Computed values

Formula, Symmetry, System, Method, "⟨d_NN⟩ (Se site, 9-fold coordination) [Å]"
Pd5Ag2Se, I4mm, on the lattice of Pd5Ag2Te, DFT-PBEsol, 2.727